With PBEsol, we obtain for polar orthorhombic (Pca21) Hf0.5Zr0.5O2 with Ge on 18.8% of the cation sites (stress-free, one quasi-random Hf13Zr13Ge6O64 cell) (remark: not checked against measurements; the polar phase is strongly distorted; the cell is held, and may deform if free) a mean electronic dielectric constant of 5.18.
Calculations on Nb/N co-substituted polar orthorhombic HfO<sub>2</sub>, Nb at 12.5% of the cation sublattice and N at 6.25% of the anion sublattice (cell relaxed to zero stress, single Hf<sub>28</sub>Nb<sub>4</sub>O<sub>60</sub>N<sub>4</sub> SQS, all units switched together via the tetragonal structure) with LDA (remark: not checked against measurements; the tetragonal structure is distorted) yield a polarization reversal barrier of 79.3 meV per formula unit, an energy difference between the reversed and initial states at fixed dopant positions of 3.2 meV per formula unit and a P<sub>sp</sub> (half the switching charge along c) of 57.8 μC cm⁻².
Calculations on the (6 -1 1)-oriented surface of nickel monoaluminide (space group Pm-3m) (unreconstructed, vicinal to Al-ended (100), lowest-energy edge termination in PBEsol at midway chemical potentials, whose least coordinated atom is Al with 7 neighbours, with 1 fewer Al atom per period than the crystal and its terraces would have) with PBEsol (remark: not checked against measurements) yield a surface energy σ (chemical potentials midway between the pure elements' limits) of 2.23 J m⁻².
With ωB97M-V//ωB97X-D3(BJ), we obtain for the gas-phase dissociation GaMe2(OPh)⁺ → GaMe(OPh) + CH3⁺ (remark: not checked against measurements) an E<sub>diss</sub> at 0 K of 5.49 eV.